MgCl2(10-14), reaction Mg(DME)* + 2 Cl* → Mg vacancy + MgCl2(DME)(g) (DME = 1,2-dimethoxyethane) at a top Mg atom (originally bonded to 5 Cl), 1.56 nm² cell / ωB97M-V//r2SCAN+rVV10 (remark: not checked against measurements) / desorption energy (E_des) of the etch product: 2.96 eV
bare MgO(100), reaction MgCl2(CO)* + 2 H* (on O) → Mg vacancy holding 2 H + MgCl2(CO)(g) at a top Mg atom (originally bonded to 5 O), 1.41 nm² cell / r2SCAN+rVV10 (remark: not checked against measurements; a state may be metastable) / desorption energy (E_des) of the etch product: 2.83 eV
a-AlF₃, reaction AlH2* + F* → Al vacancy + AlH2F(g) at a top Al atom (originally bonded to 5 F), in-plane supercell area: 1.39 nm2 / HSE06-D3(BJ)//r2SCAN+rVV10 (remark: not checked against measurements; a state may be metastable; one site of one small amorphous model) / desorption energy (E_des) of the etch product: 3.41 eV
CuCl2(001), reaction Cu(PMe3)* + 2 Cl* → Cu vacancy + CuCl2(PMe3)(g) at a top Cu atom (originally bonded to 4 Cl), 1.67 nm² cell / HSE06-D3(BJ)//r2SCAN+rVV10 (remark: not checked against measurements; a lower magnetic state may exist; a state may be metastable; its electronic state is in doubt) / desorption energy (E_des) of the etch product: 2.63 eV